Task: estimate the r2SCAN+rVV10 result for AlMe2(OiPr) adsorbed on a free monolayer of MoS2 (not dissociated, surface concentration 0.72E14 cm-2).
Answer: net atoms-in-molecules (Bader) charge on the adsorbate 0.03 e and change in vacuum level on adsorption 0.09 eV

Task: estimate the rev-vdW-DF2 result for CH2/Ru(10-11).
Answer: net QTAIM charge on the adsorbate -0.44 e, change in work function due to adsorption of one adsorbate per 0.93 nm² -0.25 eV and highest harmonic vibrational frequency of the adsorbate 2969 1/cm

Q: What does r2SCAN+rVV10 give for SiH2(NEt2)2 adsorbed on fluorinated α-Al2O3(0001), with 15.3 bridging F per nm² (coverage 0.73 per nm², intact)?
A: The net atoms-in-molecules (Bader) charge on the adsorbate is 0.04 e and the change in vacuum level on adsorption is -0.10 eV.

Q: What does r2SCAN+rVV10 give for SiMe2(NMe2)2 adsorbed on bare Ta(110) (not dissociated, surface concentration 0.81E14 cm-2) (remark: at best metastable, as a reacted form is lower in r2SCAN+rVV10)?
A: The net atoms-in-molecules (Bader) charge on the adsorbate is -0.19 e and the change in surface work function due to the adsorbate is -1.85 eV.

Q: What does rev-vdW-DF2 give for Rh(acac)3 adsorbed on Rh(111) precovered with 5.7 CO per nm² (1.57 nm² cell, acac: acetylacetonate)?
A: The net QTAIM charge on the adsorbate is -0.23 e, the ΔΦ (after minus before adsorption) is -1.98 eV and the highest harmonic vibrational frequency of the adsorbate is 3117 1/cm.

Q: What does r2SCAN+rVV10 give for SiH2(NHtBu)2 adsorbed on bare Si(100), with buckled dimers (p(2×2)) (coverage 0.42 per nm², intact) (remark: at best metastable, as a reacted form is lower in r2SCAN+rVV10)?
A: The net atoms-in-molecules (Bader) charge on the adsorbate is -0.09 e and the change in vacuum level on adsorption is -0.80 eV.

Task: estimate the r2SCAN+rVV10 result for S(ads) on bare Mo(110), atomic adsorption (coverage of 0.89 nm⁻²).
Answer: net atoms-in-molecules (Bader) charge on the adsorbate -0.91 e, change in surface work function due to the adsorbate 0.05 eV and size of the Hirshfeld-partitioned spin moment on the adsorbed species 0.00 μ_B

Q: What does r2SCAN+rVV10 give for Si(nPr)(OMe)3 adsorbed on bare Cu(111) (not dissociated, surface concentration 0.67E14 cm-2)?
A: The net atoms-in-molecules (Bader) charge on the adsorbate is -0.05 e and the change in surface work function due to the adsorbate is -1.00 eV.

Q: What does rev-vdW-DF2 give for SiH2N(CH3)2 adsorbed on Si-terminated IrSi(011) (axes b < a < c) (remark: some starts fell apart, so it may be short-lived)?
A: The net QTAIM charge on the adsorbate is 0.35 e, the change in work function due to adsorption of one adsorbate per 1.57 nm² is -0.77 eV and the highest harmonic vibrational frequency of the adsorbate is 3013 1/cm.

Q: What does r2SCAN+rVV10 give for TiBr4 on α-cristobalite SiO2(101) with 4.9 single silanols per nm² (not dissociated, surface concentration 0.61E14 cm-2)?
A: The net atoms-in-molecules (Bader) charge on the adsorbate is 0.01 e and the change in vacuum level on adsorption is 0.30 eV.

Q: What does rev-vdW-DF2 give for OH adsorbed on Si-terminated tetragonal MoSi2(112) precovered with 12.1 O per nm² (1.24 nm² cell) (remark: the surface itself rearranges; the layer rearranges into a higher form than its reference, and a lower one may exist; the layer has a lower arrangement that the search missed; may include a further rebuilding of the surface)?
A: The net QTAIM charge on the adsorbate is -0.79 e, the ΔΦ (after minus before adsorption) is -0.51 eV and the highest harmonic vibrational frequency of the adsorbate is 3753 1/cm.

Q: What does rev-vdW-DF2 give for CHCHCHCC/θ-CuAl2(001) (Al-terminated)?
A: The net QTAIM charge on the adsorbate is -3.71 e, the change in work function due to adsorption of one adsorbate per 1.46 nm² is -0.15 eV and the highest harmonic vibrational frequency of the adsorbate is 3029 1/cm.

Task: estimate the rev-vdW-DF2 result for CCHCH2O/Co(0001).
Answer: net QTAIM charge on the adsorbate -1.08 e, change in work function due to adsorption of one adsorbate per 0.85 nm² -0.73 eV and highest harmonic vibrational frequency of the adsorbate 3042 1/cm

Q: What does r2SCAN+rVV10 give for SF6 adsorbed on TiN(111), with a full layer of O in the places of the next N, and H on one O in three (coverage 1.08 per nm², intact) (remark: an idealized termination; at best metastable, as a reacted form is lower in r2SCAN+rVV10)?
A: The net atoms-in-molecules (Bader) charge on the adsorbate is -0.02 e and the change in surface work function due to the adsorbate is 0.04 eV.

Task: estimate the r2SCAN+rVV10 result for pyridine adsorbed on GaN(0001), with OH on three in four of the top Ga atoms and H2O on the rest (not dissociated, surface concentration 0.95E14 cm-2) (remark: the slab has an unscreened polarization field; the surface is metastable, as it has a lower form).
Answer: net atoms-in-molecules (Bader) charge on the adsorbate 0.22 e and change in vacuum level on adsorption -1.39 eV

Q: What does rev-vdW-DF2 give for CC(O)O adsorbed on Ir(111)?
A: The net QTAIM charge on the adsorbate is -0.77 e, the change in work function due to adsorption of one adsorbate per 1.03 nm² is 0.80 eV and the highest harmonic vibrational frequency of the adsorbate is 1735 1/cm.

Task: estimate the r2SCAN+rVV10 result for HfCl4 adsorbate on a substrate-free WSe2 monolayer (not dissociated, surface concentration 0.66E14 cm-2).
Answer: net atoms-in-molecules (Bader) charge on the adsorbate -0.02 e and change in vacuum level on adsorption 0.06 eV

Task: estimate the rev-vdW-DF2 result for SiClCH3 adsorbed on Si-terminated C49-TiSi2(021) (axes a < c < b).
Answer: net QTAIM charge on the adsorbate 0.00 e, change in work function due to adsorption of one adsorbate per 1.36 nm² -0.17 eV and highest harmonic vibrational frequency of the adsorbate 3040 1/cm

Task: estimate the rev-vdW-DF2 result for W(cyclo[CCHCHCHCH]) adspecies on the (110) surface of tungsten.
Answer: net QTAIM charge on the adsorbate -1.09 e, change in work function due to adsorption of one adsorbate per 1.14 nm² -0.75 eV and highest harmonic vibrational frequency of the adsorbate 3063 1/cm

Task: estimate the rev-vdW-DF2 result for CoSi(100) slab with Co/Si termination carrying adsorbed Co(CH3CH(CH2)NC(CH3)NCH(CH3)CH3).
Answer: net QTAIM charge on the adsorbate -0.91 e, change in work function due to adsorption of one adsorbate per 1.56 nm² -0.84 eV and highest harmonic vibrational frequency of the adsorbate 3036 1/cm

Task: estimate the r2SCAN+rVV10 result for iPrOH adsorbed on β-Si3N4(0001) with 6.0 NH2 and 6.0 NH per nm² (not dissociated, surface concentration 0.67E14 cm-2).
Answer: net atoms-in-molecules (Bader) charge on the adsorbate -0.05 e and change in vacuum level on adsorption 0.37 eV

Q: What does r2SCAN+rVV10 give for SiH2Cl2/NiAl(110), clean surface (not dissociated, surface concentration 1.08E14 cm-2) (remark: partly dissociated, with a bond stretched by over 18%)?
A: The net atoms-in-molecules (Bader) charge on the adsorbate is -0.34 e and the change in surface work function due to the adsorbate is 0.10 eV.

Q: What does r2SCAN+rVV10 give for SiH3(NMe2) adsorbed on bare β-Ga2O3(010) (not dissociated, surface concentration 0.73E14 cm-2) (remark: the surface is metastable, as it has a lower form; at best metastable, as a reacted form is lower in r2SCAN+rVV10)?
A: The net atoms-in-molecules (Bader) charge on the adsorbate is 0.40 e and the change in vacuum level on adsorption is -0.45 eV.

Task: estimate the r2SCAN+rVV10 result for SiPh(OMe)3 adsorbed on amorphous Si2N2O with 1.7 NH2, 3.4 OH and 3.4 NH per nm² (not dissociated, surface concentration 0.85E14 cm-2) (remark: one small patch, and a learned potential made the glass; the surface is metastable, as it has a lower form).
Answer: net atoms-in-molecules (Bader) charge on the adsorbate 0.02 e and change in vacuum level on adsorption -0.53 eV